According to r2SCAN, orthorhombic Al₂W₃O₁₂ has an energy above the convex hull of 12 meV atom⁻¹, a cohesive energy of 6.43 eV/atom, a ρ of 5.06 g/cm³ and a formation energy with SOC of -2.585 eV/atom. Experimentally, it has a density of 5080 kg/m³.